ZnNiMgY (F-43m, no. 216)
functional: r2SCAN
ε′(633 nm): -7.0
imaginary part of the dielectric constant at a wavelength of 633 nm: 10

Au14CuPd (P4/mmm, no. 123)
functional: r2SCAN
ε′(633 nm): -8.8
imaginary part of the dielectric constant at a wavelength of 633 nm: 6.8

Pd4LaCaGe2 (P-6m2, no. 187)
functional: r2SCAN
ε′(633 nm): -2.5
imaginary part of the dielectric constant at a wavelength of 633 nm: 6.4

VMo (Cmmm)
functional: r2SCAN
ε′(633 nm): -2.9
imaginary part of the dielectric constant at a wavelength of 633 nm: 27

AuRhFe2 (I4/mmm, no. 139)
functional: r2SCAN
ε′(633 nm): -7.3
imaginary part of the dielectric constant at a wavelength of 633 nm: 29

uranium antimonide (R-3m, no. 166)
functional: r²SCAN+rVV10
ε′(633 nm): 7.0
imaginary part of the dielectric constant at a wavelength of 633 nm: 11

GaCuCa (Pnma, no. 62)
functional: r2SCAN
ε′(633 nm): -3.8
imaginary part of the dielectric constant at a wavelength of 633 nm: 16

VLaB4 (P6/mmm, no. 191)
functional: r2SCAN
ε′(633 nm): -1.3
imaginary part of the dielectric constant at a wavelength of 633 nm: 36

UPSe (P4/nmm, no. 129)
functional: r2SCAN
ε′(633 nm): 2.7
imaginary part of the dielectric constant at a wavelength of 633 nm: 6.3

MnWSrP2 (I-4m2, no. 119)
functional: r2SCAN
ε′(633 nm): 6.0
imaginary part of the dielectric constant at a wavelength of 633 nm: 13

GaPd4La2Ge3 (P-4m2, no. 115)
functional: r2SCAN
ε′(633 nm): -4.7
imaginary part of the dielectric constant at a wavelength of 633 nm: 13

Sn3In2Ba2 (C2/m, no. 12)
functional: r2SCAN
ε′(633 nm): -1.9
imaginary part of the dielectric constant at a wavelength of 633 nm: 21